Calculated properties

At the r2SCAN meta-GGA level, PdNi2Ge2 [#6] shows an a-axis length of 5.287 Å, a unit-cell edge length b of 3.676 Å, a c lattice constant of 6.915 Å, a calculated density of 9.160 g cm⁻³, an average nearest-neighbor distance of 2.398 Å and a cell angle beta (conventional cell) of 95.20 degrees.